1. ordered PtSe1.5Te0.5 (P2/m), Bi dopant on a Te site, site fraction 1/4: rev-vdW-DF2 (remark: doubtful: it includes the strain energy of another functional's geometry) substitution energy 0.24 eV
2. GeBi4Te7 (P-3m1), Br dopant on a Te site (site 3 of 4), site fraction 1/21: MACE-MPA-0 (machine-learned potential) (remark: doubtful: it includes the strain energy of another functional's geometry) substitution energy -0.59 eV
3. Cu2HgSnS3Se (Cm), I substituting for Se, 1 in 4: PET-MAD-S 1.6 (machine-learned potential) substitution energy 0.67 eV
4. ordered Mg0.375Zn0.625S0.625Se0.375 (Pm), Cu dopant on a Zn site (site 4 of 5), site fraction 1/10: r2SCAN+D3(BJ) (remark: doubtful: it includes the strain energy of another functional's geometry) substitution energy 1.81 eV
5. ZnGeAs2 (P-4m2), Al dopant on a Ge site, site fraction 1/8: PET-OMAD-S (machine-learned potential) substitution energy -0.57 eV
6. CaY3 (P-6m2), Sr dopant on an Y site (next to 12 Y), site fraction 1/27: r2SCAN+D3(BJ)-ATM (remark: doubtful: it includes the strain energy of another functional's geometry) substitution energy 0.89 eV
7. L12 Pt3Sn, Ge dopant on a Pt site, site fraction 1/24: GGA-PBEsol substitution energy 1.43 eV
8. CaZnSn (F-43m), Cd substituting for Sn, 1 in 8: HSE (remark: doubtful: it includes the strain energy of another functional's geometry) substitution energy 1.26 eV